DFT results

transition-state theory on optB88-vdW//r2SCAN+rVV10 gives the reaction MoCl5 → MoCl4* + Cl* on W(110)-(2×1)-O (0.5 ML, threefold hollow sites) (surface cell area 1.13 nm², p = 10 Pa) (remark: r2SCAN+rVV10 missed its lab check on sticking probabilities; an upper limit; no saddle was found) a log10 of the net rate per site in s⁻¹ at 150 °C, ignoring competing reactions of 4.2, a log10 of the net rate per site in s⁻¹ at 250 °C, ignoring competing reactions of 4.1, a log10 of the net rate per site in s⁻¹ at 350 °C, ignoring competing reactions of 4.1 and a log10 of the net rate per site in s⁻¹ at 450 °C, ignoring competing reactions of 4.1.
transition-state theory on HSE06-D3(BJ)//r2SCAN+rVV10 predicts that the reaction MoCl5 → MoCl4* + Cl* at a full inhibitor layer of trimethoxy(propyl)silane (bound by Si(nPr)(OMe)3 + H* → SiC5H13O2* + CH4O; 2.0 per nm²), less one molecule per cell, on a-WO3 with 4.1 OH/nm² (W native oxide model) (surface cell area 1.46 nm², p = 10 Pa) (remark: not checked against measurements; a higher saddle may lie on the way; in the adsorbed product the ligand only bridges to the surface; no saddle was found; one patch of a glass that a learned potential made; the product can fall back, so it assumes a further step that takes 1 s; the products lie above the transition state; with estimated vibrations) has a log10 of the net rate per site in s⁻¹ at 250 °C, ignoring competing reactions of -5.7, a log10 of the net rate per site in s⁻¹ at 400 °C, ignoring competing reactions of -7.4 and a log10 of the net rate per site in s⁻¹ at 550 °C, ignoring competing reactions of -8.5.
transition-state theory on HSE06-D3(BJ)//r2SCAN+rVV10 gives the reaction O-[C3H9Si]* + Co(iPr-amd)2 → O-Co(iPr-amd)* + [C3H9Si]iPr-amd (Co(iPr-amd)2 = bis(N,N'-diisopropylacetamidinato)cobalt) at a full inhibitor layer of (dimethylamino)trimethylsilane (bound by SiMe3(NMe2) + H* → SiC3H9* + C2H7N; 2.8 per nm²), less one molecule per cell, on amorphous SiO2 with 4.1 OH per nm² (1.45 nm² cell, gas at 10 Pa) (remark: not checked against measurements; a higher saddle may lie on the way; an unconfirmed saddle; one patch of a glass that a learned potential made; the separated products may be too high; the slab has a lower form; with estimated vibrations) a log10 of the net rate per site in s⁻¹ at 150 °C, ignoring competing reactions of -38.6, a log10 of the net rate per site in s⁻¹ at 250 °C, ignoring competing reactions of -32.2 and a log10 of the net rate per site in s⁻¹ at 350 °C, ignoring competing reactions of -27.8.
transition-state theory on optB88-vdW//r2SCAN+rVV10 gives the reaction [C6H6N]* + SiH3(NSi2H6) → NSi2H6* + [C6H6N]SiH3* at a full inhibitor layer of aniline (bound by aniline → C6H6N* + ½ H2; 4.5 per nm²), less one molecule per cell, on clean TiN(100) (surface cell area 1.78 nm², p = 10 Pa) (remark: not checked against measurements; an unconfirmed saddle; the product can fall back, so it assumes a further step that takes 1 s; with estimated vibrations) a log10 of the net rate per site in s⁻¹ at 150 °C, ignoring competing reactions of -16.0, a log10 of the net rate per site in s⁻¹ at 250 °C, ignoring competing reactions of -16.0 and a log10 of the net rate per site in s⁻¹ at 350 °C, ignoring competing reactions of -15.9.
transition-state theory on optB88-vdW//r2SCAN+rVV10 predicts that the reaction [C4H9S]* + AlHMe2 → Me* + [C4H9S]AlHMe (AlHMe2 = hydridodimethylaluminium) at a full inhibitor layer of butanethiol (bound by BuSH → C4H9S* + ½ H2; 6.1 per nm²) on Cu(111) (clean surface) (surface cell area 1.48 nm², p = 10 Pa) (remark: not checked against measurements; from a constrained structure, not a true saddle; the top may be a constrained point on the way into the layer; with estimated vibrations) has a log10 of the net rate per site in s⁻¹ at 150 °C, ignoring competing reactions of -21.1, a log10 of the net rate per site in s⁻¹ at 250 °C, ignoring competing reactions of -16.9 and a log10 of the net rate per site in s⁻¹ at 350 °C, ignoring competing reactions of -14.0.
transition-state theory on r2SCAN+rVV10 gives the reaction Hf(NMe2)4 → Hf(NMe2)3* + NMe2* (Hf(NMe2)4 = tetrakis(dimethylamido)hafnium) at a full inhibitor layer of (dimethylamino)dimethyl(octyl)silane (bound by SiMe2(nOct)(NMe2) → SiC12H28N* + ½ H2; 1.9 per nm²), less one molecule per cell, on bare Ru(0001) (1.57 nm² cell, gas at 10 Pa) (remark: not checked against measurements; the product can fall back, so it assumes a further step that takes 1 s; the reference layer relaxed to a lower form; with estimated vibrations) a log10 of the net rate per site in s⁻¹ at 150 °C, ignoring competing reactions of -18.1, a log10 of the net rate per site in s⁻¹ at 250 °C, ignoring competing reactions of -18.5 and a log10 of the net rate per site in s⁻¹ at 350 °C, ignoring competing reactions of -18.7.
transition-state theory on r2SCAN+rVV10 gives the reaction Mo(CO)6 → MoC6O6* (in which the surface's O-H bond parts) on hydroxyl-covered (-111) face of monoclinic-phase HfO2 with 2.3 singly coordinated and 2.3 bridging OH species per nm² (surface cell area 1.31 nm², p = 10 Pa) (remark: this method missed its lab check on sticking probabilities; the product can fall back, so it assumes a further step that takes 1 s) a log10 of the net rate per site in s⁻¹ at 150 °C, ignoring competing reactions of -2.1, a log10 of the net rate per site in s⁻¹ at 250 °C, ignoring competing reactions of -4.6, a log10 of the net rate per site in s⁻¹ at 350 °C, ignoring competing reactions of -6.3 and a log10 of the net rate per site in s⁻¹ at 450 °C, ignoring competing reactions of -7.5.
transition-state theory on r2SCAN+rVV10 gives the reaction Ru(EtCp)(dmpd) → Ru(EtCp)* + dmpd* (Ru(EtCp)(dmpd) = (2,4-dimethylpentadienyl)(ethylcyclopentadienyl)ruthenium) on Pt(111) (clean surface) (surface cell area 1.07 nm², p = 10 Pa) (remark: this method missed its lab check on sticking probabilities; a higher saddle may lie on the way; crowded by its periodic images; its electronic state is in doubt; the adsorbed molecule has a nearly broken bond; the saddle may be that of another motion; with estimated vibrations) a log10 of the net rate per site in s⁻¹ at 150 °C, ignoring competing reactions of -4.4, a log10 of the net rate per site in s⁻¹ at 250 °C, ignoring competing reactions of -0.9, a log10 of the net rate per site in s⁻¹ at 350 °C, ignoring competing reactions of 1.4 and a log10 of the net rate per site in s⁻¹ at 450 °C, ignoring competing reactions of 2.7.
transition-state theory on rev-vdW-DF2//r2SCAN+rVV10 predicts that the reaction C2H5O* + H2 → EtOH + H* at a full inhibitor layer of ethanol (bound by EtOH + OH* → C2H5O* + H2O; 3.4 per nm²) on Mo native oxide, modeled as a-MoO3 with 4.1 OH/nm² (surface cell area 1.46 nm², p = 10 Pa) (remark: r2SCAN+rVV10 missed its lab check on layers' densities and losses; one patch of a glass that a learned potential made; the loss may only thin the layer) has a log10 of the net rate per site in s⁻¹ at 150 °C, ignoring competing reactions of -15.7, a log10 of the net rate per site in s⁻¹ at 250 °C, ignoring competing reactions of -12.1, a log10 of the net rate per site in s⁻¹ at 350 °C, ignoring competing reactions of -9.8 and a log10 of the net rate per site in s⁻¹ at 450 °C, ignoring competing reactions of -8.2.
transition-state theory on rev-vdW-DF2//r2SCAN+rVV10 predicts that the reaction [C8H17O3P]H* + MoO2Cl2 → [C8H17O3P]MoO2Cl* + HCl at a full inhibitor layer of octylphosphonic acid (bound by OctPO3H2 → OctPO3H2*; 4.5 per nm²), less one molecule per cell, on amorphous Al2O3 with 7.2 OH/nm² (surface cell area 1.11 nm², p = 10 Pa) (remark: not checked against measurements; a chelated product may be lower; from a constrained structure, not a true saddle; one patch of a glass that a learned potential made; the products lie above the transition state; the reference layer relaxed to a lower form; the slab has a lower form; with estimated vibrations) has a log10 of the net rate per site in s⁻¹ at 250 °C, ignoring competing reactions of -1.2, a log10 of the net rate per site in s⁻¹ at 400 °C, ignoring competing reactions of -0.6 and a log10 of the net rate per site in s⁻¹ at 550 °C, ignoring competing reactions of -0.2.
transition-state theory on HSE06-D3(BJ)//r2SCAN+rVV10 predicts that the reaction O-H* + Ru(EtCp)2 → O-Ru(EtCp)* + EtCpH (Ru(EtCp)2 = bis(ethylcyclopentadienyl)ruthenium) on Si0.5Ge0.5(100) whose mixed Si-Ge dimers bear OH on Si and H on Ge, on alternating sides of the row (surface cell area 1.22 nm², p = 10 Pa) (remark: r2SCAN+rVV10 missed its lab check on sticking probabilities; an upper limit; one random arrangement of the alloy) has a log10 of the net rate per site in s⁻¹ at 150 °C, ignoring competing reactions of -16.6, a log10 of the net rate per site in s⁻¹ at 250 °C, ignoring competing reactions of -13.8, a log10 of the net rate per site in s⁻¹ at 350 °C, ignoring competing reactions of -11.9 and a log10 of the net rate per site in s⁻¹ at 450 °C, ignoring competing reactions of -10.5.
transition-state theory on ωB97M-V//r2SCAN+rVV10 predicts that the reaction O-H* + MoO2Cl2 → O-MoOCl2(OH)* on La2O3(0001) (hexagonal, hydroxylated, 10.0 OH/nm²) (surface cell area 1.20 nm², p = 10 Pa) (remark: r2SCAN+rVV10 missed its lab check on sticking probabilities; a higher saddle may lie on the way; includes a surface proton's move; other bonds change too; the product can fall back, so it assumes a further step that takes 1 s; the saddle may be that of another motion; the slab has a lower form; the surface has many forms, and lower ones may exist; with estimated vibrations) has a log10 of the net rate per site in s⁻¹ at 150 °C, ignoring competing reactions of -8.8, a log10 of the net rate per site in s⁻¹ at 250 °C, ignoring competing reactions of -7.1, a log10 of the net rate per site in s⁻¹ at 350 °C, ignoring competing reactions of -5.9 and a log10 of the net rate per site in s⁻¹ at 450 °C, ignoring competing reactions of -5.0.